First-principles data

hexagonal Ti4C2PS (P-6m2) | PBEsol | formation energy: -1.3 eV per atom
rhombohedral Ga4BNP4 (R3m) | PET-OMAD-S (machine-learned potential) | formation energy: -0.2 eV per atom
trigonal ruthenium arsenide Ru3As2 (P-3m1) | HSE06 | formation energy: -0.3 eV per atom
cubic Sn3Pb5 intermetallic (P-43m) | PET-MAD-S 1.6 (machine-learned potential) | formation energy: 0.1 eV per atom
orthorhombic yttrium scandium indium nitride YSc6InN8 (Cmmm) | HSE06 | formation energy: -1.7 eV per atom
monoclinic Sn2Cd2P3Sb (C2) | r2SCAN | formation energy: -0.1 eV per atom
monoclinic TiNi3Pt intermetallic (Cm) | r2SCAN | formation energy: -0.4 eV per atom
hexagonal antiperovskite Ba3NBi | r2SCAN | formation energy: -1.0 eV per atom
AlZr4InC2 (P-6m2) | r²SCAN+rVV10 | formation energy: -0.8 eV per atom
orthorhombic rhenium niobium boride ReNbB2 (Amm2) | RPA@r²SCAN | formation energy: -0.5 eV per atom
trigonal yttrium aluminum nitride YAlN2 (P3m1) | vdW-DF-cx (remark: doubtful: it includes the strain energy of another functional's geometry) | formation energy: -1.5 eV per atom
rhombohedral ordered Cd0.75Mg0.25Se (R3m) | HSE06 | formation energy: -0.9 eV per atom
Li2Cu2SeTe (P-6m2) | PET-MAD-S 1.6 (machine-learned potential) | formation energy: -0.6 eV per atom
Rh2NiGe (P4/mmm) | PBEsol | formation energy: -0.3 eV per atom
monoclinic cadmium tin telluride Cd3Sn2Te5 (C2/m) | r2SCAN | formation energy: -0.4 eV per atom
cubic niobium osmium antimonide NbOsSb (F-43m) | PBEsol | formation energy: -0.3 eV per atom